Calculated properties

| Formula | Space group | Case | Method | Result | experiment |
|---|---|---|---|---|---|
| Rb3Bi3NpS8 | R-3m | - | r2SCAN+rVV10 | electrons per atom (filled shells, Rb 4p) 6.0; band centre from the valence band top (filled shells, Rb 4p) -10.83 eV; electrons per atom (filled shells, Bi 6s) 2.0; band centre from the valence band top (filled shells, Bi 6s) -9.91 eV; electrons per atom (filled shells, Bi 6p) 2.1; electrons per atom (filled shells, Np 6d) 2.3 | - |
| chalcopyrite CuGaTe2 | I-42d | on the r2SCAN+rVV10 structure | G₀W₀@r2SCAN, plus r2SCAN's shift by spin-orbit coupling | computed band gap 1.2 eV | band gap 1.23 eV (chalcopyrite) |